compound & case & method & remark & result \\
\hline
hydroxylated monoclinic HfO2(-111), with 2.3 terminal OH and 2.3 bridging OH per nm² & surface O atom (bonded to 3 Hf, and to W of the adsorbate; 1.3 Å below the adsorbate-free surface's top heavy atom) beside the adsorbed product of the step O-H* + W(NtBu)2(NMe2)2 → O-W(NtBu)2(NMe2)* + HNMe2, coverage 0.76 per nm² & HSE06 ΔSCF on r2SCAN+rVV10 geometries & its lab check passed, but had no case like this; the product may have lower forms & core-level O 1s binding energy (from the vacuum level of the adsorbate-free surface, calibrated to one measured line) 535.17 eV; core-level O 1s binding-energy shift (relative to the substrate's own line) -0.03 eV \\
OH-terminated α-cristobalite SiO2(101) with 4.9 OH nm⁻² as single silanols & reaction O-SiH2(NEt2)* + H2O → O-SiH(NEt2)(OH)* + H2 (co-reactant's ligand exchange; following O-H* + SiH2(NEt2)2 → O-SiH2(NEt2)* + HNEt2; the grafted Si is bonded to one O of the surface), A_cell = 1.63 nm² & transition-state theory on rev-vdW-DF2//r2SCAN+rVV10 & r2SCAN+rVV10 missed its lab check on barriers; a higher saddle may lie on the way & log10 of the rate constant of crossing the barrier in s⁻¹ (from the adsorbed state, 300 °C) -0.1; log10 of the rate constant of crossing the barrier in s⁻¹ (from the adsorbed state, 400 °C) 1.6 \\